crystal & symmetry & method & remark & highest optical phonon frequency at Γ [cm⁻¹] \\
\hline
LiMnPO$_4$ (lithium manganese phosphate) & Cmcm & r²SCAN+U & without LO-TO splitting & 1118 \\
MgPt5As & P4/mmm & r2SCAN meta-GGA & without LO-TO splitting & 268 \\
ZrSnS4 & C2/m & r²SCAN+rVV10 & without LO-TO splitting & 336 \\
cubic titanium disulfide & - & r2SCAN meta-GGA & has imaginary modes; without LO-TO splitting & 382 \\